| Compound | Symmetry | Case | Method | Remark | Result | experiment |
|---|---|---|---|---|---|---|
| LiFeAl₂O₆ | C2/m, monoclinic | - | DFT (PBEsol) | not the ground state | E_form -2.2 eV/atom | - |
| Ba₂AuInO₄ | P4/mmm, tetragonal | neutral Au vacancy (V_Au), 32-atom supercell, elemental reference states | vdW-DF-cx | doubtful: it includes the strain energy of another functional's geometry | defect formation energy 1.8 eV | - |
| ZnO(100) | Pnma, orthorhombic | thickness t = 8.5 Å | HSE06 hybrid DFT | - | IP 6.7 eV | ZnO (P63mc): ionisation energy 7.4 eV |
| KMnF₂Cl₂ | C2/m, monoclinic | neutral K vacancy (V_K), supercell size: 24 atoms | HSE06 hybrid DFT | not the ground state; doubtful: the run may have ended in a false, metastable or unconverged electronic or spin state | calculated largest Eg near the Fermi energy 1.616 eV; calculated electronic gap between occupied and empty levels 0.000 eV | - |
| Sc₄FeRh₃ | I4/mmm, tetragonal | neutral Sc vacancy (V_Sc), 32-atom supercell, elemental reference states | r2SCAN meta-GGA | doubtful: the cells may be in different spin or electronic states, so their differences needn't come from the stated change | defect formation energy 3.1 eV | - |
| Ca₅Zn₂Al | Fmmm, orthorhombic | - | DFT (PBEsol) | - | electronic density of states near the Fermi level (within about 0.4 eV) 0.864 states/eV per atom | - |
| GdNdO₂ | R3̄m, rhombohedral | - | DFT (PBEsol) | - | lattice parameter along the a axis 3.443 Å; length of lattice vector c 17.05 Å; density 9.491 g/cm3; mean NN distance 2.416 Å; mean bond length at the Nd site for 6-fold coordination 2.503 Å | - |
| Hf₂SeTe₃ | P3̄m1, trigonal | neutral native Hf interstitial (Hfᵢ), 36-atom supercell, elemental reference states | DFT-LDA | doubtful: it includes the strain energy of another functional's geometry | defect formation energy -0.7 eV | - |
| KMoPO₅Cl | P4/nmm, tetragonal | Si replacing P (Si_P), 1 out of 4 | DFT (PBEsol) | - | net spin magnetization integrated over the cell 3 Bohr magnetons | - |
| Ni₂AuIn₂ | P3m1, trigonal | Pt replacing Au (Pt_Au) (6-fold site), 1 out of 6 | DFT (PBEsol) | - | electronic density of states near the Fermi level (within about 0.4 eV) 0.590 states/eV per atom | - |
| Ta₃RhPt₂ | P4/mmm, tetragonal | - | HISS | - | electronic density of states near the Fermi level (within about 0.4 eV) 0.468 states/eV per atom | - |
| TiNbMo2 | P4/mmm | Ag substituting for Mo, 1 in 16 | DFT (PBEsol) | doubtful | energy of substitution 0.4 eV | - |
| Sr₃InRhO₆ | R3̄c, rhombohedral | Ni replacing Rh (Ni_Rh), 1 out of 4 | DFT (PBEsol) | - | energy of substitution 0.5 eV | - |
| thortveitite-type Sc₂Si₂O₇ | - | Pb replacing Sc (Pb_Sc), dopant: Pb, 16.7% | HSE06 hybrid DFT | - | calculated largest Eg near the Fermi energy 3.711 eV; calculated electronic gap between occupied and empty levels 1.222 eV; net spin magnetization integrated over the cell 1 Bohr magnetons; largest local magnetic moment (spin contribution) 0.309 Bohr magnetons | - |
| CaPd₂Au₄(101) | I4/mmm, tetragonal | thickness t = 8.4 Å | HSE06 hybrid DFT | doubtful | electronic density of states near the Fermi level (within about 0.2 eV) 0.231 states/eV per atom | - |
| Fe₂Co₃Ge | P3̄m1, trigonal | - | HSE06 hybrid DFT | - | calculated electronic band gap 0.0 eV | - |
| YScSb2 | P-3m1 | - | MACE-MPA-0 (machine-learned potential) | - | volume per atom 29 Å3/atom | - |
| Sn₂Se₃(0001) | R3̄c, rhombohedral | thickness t = 13.0 Å | vdW-DF-cx | - | electron affinity 4.5 eV | - |
| B20 RuGe | - | Co replacing Ru (Co_Ru), 1 out of 16 | r2SCAN meta-GGA | - | energy of substitution 0.4 eV | - |
| FeCoHfSi2 | I-4m2 | - | DFT-LDA | - | electronic density of states near the Fermi level (within about 0.4 eV) 0.578 states/eV per atom | - |
| La₂AuCu₂ | P4/mbm, tetragonal | neutral Cu vacancy (V_Cu), supercell size: 30 atoms | HSE06 hybrid DFT | - | electronic density of states near the Fermi level (within about 0.4 eV) 0.654 states/eV per atom | - |
| Fe3Co5 | P4mm | Cr substituting for Fe (site 1 of 3), 1 in 12 | r2SCAN meta-GGA | - | electronic density of states near the Fermi level (within about 0.4 eV) 0.681 states/eV per atom; spin polarisation in the vicinity of the Fermi level -51.89 %; net spin magnetization integrated over the cell 71.39 Bohr magnetons; largest local magnetic moment (spin contribution) 3.055 Bohr magnetons | - |
| Ca2Pd3Au | R-3m | neutral C interstitial, 24-atom cell, from the pure elements | PET-OMat-S (machine-learned potential) | - | defect formation energy 2.1 eV | - |
| La2RuRh3Si2P2 | C2 | - | SOGGA | - | electronic density of states near the Fermi level (within about 0.4 eV) 0.511 states/eV per atom; mixing enthalpy with respect to I4mm LaRu₂SiP and I4mm LaRh₂SiP -0.312 meV atom⁻¹ | - |